compound; space group; system; method; remark; result
3C-silicon carbide; F-43m, cubic; complex formed by boron incorporated on the silicon sublattice and phosphorus incorporated on the silicon sublattice; hybrid DFT (HSE06); at or just beyond a band edge in HSE06; "charge-state transition level (+/0) referenced to the VBM -0.01 eV; charge-state transition level (+/0) under the CBM 2.24 eV"
BiSb3Se6; P21/m, monoclinic; antisite selenium on the antimony sublattice, site 2e at 0.35 0.25 0.93; hybrid DFT (HSE06); -; "charge-state transition level (+/-) referenced to the VBM 0.18 eV; charge-state transition level (+/-) under the CBM 0.64 eV"